| crystal | space group | method | remark | energy of mixing from KNbO3 and KTaO3 in the P4mm structure [meV/atom] |
|---|---|---|---|---|
| K2TaNbO6 | I4mm | MN15 | doubtful: it includes the strain energy of another functional's geometry | 1.990 |